DFT results

cubic diamond (carbon), neutral C_{i} defect, 32-atom cell, from the pure elements by DFT-PBE -> formation energy 11.31 eV
Mg6ZnO7 (space group R-3m, no. 166), N_{O} defect (site 3 of 4), 4.76% N by DFT-PBE -> net spin moment of the cell 1 μB, largest spin moment on one atom 0.470 μB
tantalum pentoxide (space group Cmmm, no. 65), (010) surface plane, 13.0 Å film by DFT-PBEsol -> surface energy 0.74 J/m2
CsCl-type LiAg, (110) surface plane, 11.2 Å film by DFT (LDA) (remark: doubtful) -> density of states within about 0.2 eV of the Fermi level 0.311 states/eV per atom